DFT results

* a-SiO2 with an OH site density of 4.1 sites/nm², reaction O-H* + Hf(NMe2)4 → O-Hf(NMe2)3* + HNMe2 (Hf(NMe2)4 = tetrakis(dimethylamido)hafnium) at a full inhibitor layer of benzotriazole (bound by benzotriazole + OH* → C6H4N3* + H2O; 2.1 per nm²), 1.45 nm² cell, gas at 10 Pa: transition-state theory on rev-vdW-DF2//r2SCAN+rVV10 (remark: not checked against measurements; one patch of a glass that a learned potential made; the slab has a lower form; with estimated vibrations) common logarithm of the net per-site reaction rate in s⁻¹ at 150 °C, competition from other reactions ignored -5.2, common logarithm of the net per-site reaction rate in s⁻¹ at 250 °C, competition from other reactions ignored -5.1, common logarithm of the net per-site reaction rate in s⁻¹ at 350 °C, competition from other reactions ignored -5.0
* bare Ru(0001), reaction Ti(NMe2)4 → C8H23N4Ti* + H* (by C-H scission; Ti(NMe2)4 = tetrakis(dimethylamido)titanium) at a full inhibitor layer of acetic acid (bound by AcOH → C2H3O2* + ½ H2; 7.6 per nm²), 1.57 nm² cell, gas at 10 Pa: transition-state theory on r2SCAN+rVV10 (remark: not checked against measurements; from a constrained structure, not a true saddle; the final products' energy is unknown; the inhibitors move aside, over an unknown barrier; with estimated vibrations) common logarithm of the net per-site reaction rate in s⁻¹ at 150 °C, competition from other reactions ignored -45.3, common logarithm of the net per-site reaction rate in s⁻¹ at 250 °C, competition from other reactions ignored -38.0, common logarithm of the net per-site reaction rate in s⁻¹ at 350 °C, competition from other reactions ignored -32.9
* amorphous Si3N4 film surface with NH2 and NH site densities of 4.3 and 4.3 nm⁻², respectively, reaction C11H19O2* + H2 → Hthd + H* at a full inhibitor layer of 2,2,6,6-tetramethyl-3,5-heptanedione (enol) (bound by Hthd + NH2* → C11H19O2* + NH3; 1.7 per nm²), 1.16 nm² cell, gas at 10 Pa: transition-state theory on HSE06-D3(BJ)//r2SCAN+rVV10 (remark: r2SCAN+rVV10 missed its lab check on layers' densities and losses; crowded by its periodic images; its edge-sharing tetrahedra may be unusually reactive; one patch of a glass that a learned potential made; the slab has a lower form) common logarithm of the net per-site reaction rate in s⁻¹ at 150 °C, competition from other reactions ignored -21.7, common logarithm of the net per-site reaction rate in s⁻¹ at 250 °C, competition from other reactions ignored -17.1, common logarithm of the net per-site reaction rate in s⁻¹ at 350 °C, competition from other reactions ignored -14.0, common logarithm of the net per-site reaction rate in s⁻¹ at 450 °C, competition from other reactions ignored -11.8
* bare W(110), reaction AlEt3 → AlEt2* + Et* (AlEt3 = triethylaluminium), 1.13 nm² cell, gas at 10 Pa: transition-state theory on optB88-vdW//r2SCAN+rVV10 (remark: r2SCAN+rVV10 missed its lab check on sticking probabilities; a lower path may exist; a lower, reacted state exists; the saddle may be that of another motion) common logarithm of the net per-site reaction rate in s⁻¹ at 150 °C, competition from other reactions ignored 4.4, common logarithm of the net per-site reaction rate in s⁻¹ at 250 °C, competition from other reactions ignored 4.3, common logarithm of the net per-site reaction rate in s⁻¹ at 350 °C, competition from other reactions ignored 4.0, common logarithm of the net per-site reaction rate in s⁻¹ at 450 °C, competition from other reactions ignored 2.9
* bare TiN(100) surface, reaction C2H3O2* + H2O → AcOH + OH* at a full inhibitor layer of acetic acid (bound by AcOH → C2H3O2* + ½ H2; 5.6 per nm²), 1.78 nm² cell, gas at 10 Pa: transition-state theory on r2SCAN+rVV10 (remark: this method missed its lab check on layers' densities and losses; a higher saddle may lie on the way; the saddle may be that of another motion; the top comes before the co-reactant splits) common logarithm of the net per-site reaction rate in s⁻¹ at 150 °C, competition from other reactions ignored -11.3, common logarithm of the net per-site reaction rate in s⁻¹ at 250 °C, competition from other reactions ignored -7.9, common logarithm of the net per-site reaction rate in s⁻¹ at 350 °C, competition from other reactions ignored -5.7, common logarithm of the net per-site reaction rate in s⁻¹ at 450 °C, competition from other reactions ignored -4.1
* a-HfO2 with an OH site density of 6.7 sites/nm², reaction SiMe3(NEt2) → SiMe3* + NEt2* (SiMe3(NEt2) = (diethylamino)trimethylsilane), 1.19 nm² cell, gas at 10 Pa: transition-state theory on r2SCAN+rVV10 (remark: this method missed its lab check on sticking probabilities; a product has no bond to the surface, and might desorb; one patch of a glass that a learned potential made; the product can fall back, so it assumes a further step that takes 1 s; with estimated vibrations) common logarithm of the net per-site reaction rate in s⁻¹ at 150 °C, competition from other reactions ignored -11.5, common logarithm of the net per-site reaction rate in s⁻¹ at 250 °C, competition from other reactions ignored -12.2, common logarithm of the net per-site reaction rate in s⁻¹ at 350 °C, competition from other reactions ignored -13.0, common logarithm of the net per-site reaction rate in s⁻¹ at 450 °C, competition from other reactions ignored -13.6